Crystal  Symmetry  System  Functional  Result
Li₂ScO₆Cl  R3̄, no. 148  -  evGW0@r²SCAN  theoretical minimum direct band gap 5.028 eV
YScPt2Sb2  P-4m2  -  PET-OMAD-S (machine-learned potential)  aggregate shear-wave velocity V_S 2.354 km s⁻¹; elastic Debye temperature θ_D 278.8 K
BaCaAg₄S₄  C2/m, no. 12  -  SevenNet-l3i5 (machine-learned potential)  aggregate shear-wave velocity V_S 1.804 km s⁻¹; elastic Debye temperature θ_D 212.3 K
HfZrB₂  Amm2, no. 38  -  MACE-MPA-0 (machine-learned potential)  max. Γ phonon freq. (computed cell) 505.6 cm⁻¹; ΔE_mix vs. Cmcm HfB and Cmcm ZrB 7.631 meV/atom
W₃Ir  Pm3̄n, no. 223  -  PBEsol  B_0 340 GPa
NbP (niobium phosphide)  Cmcm, no. 63  -  HSE06  formation energy per atom -0.89 eV per atom
Pd₂Cu₃  C2/m, no. 12  -  EAM (force field)  Hill-averaged shear modulus G_H 33.60 GPa; E_VRH 93.30 GPa; polycrystalline Poisson's ratio ν (Hill average) 0.388; longitudinal wave velocity of the polycrystalline aggregate 4.254 km s⁻¹; aggregate shear-wave velocity V_S 1.818 km s⁻¹; elastic Debye temperature θ_D 259.0 K
CaGeN  P4/nmm, no. 129  uniaxially strained by +2% along [001]  mTASK  average DOS within approximately ±0.2 eV of the Fermi level 0.150 states/eV per atom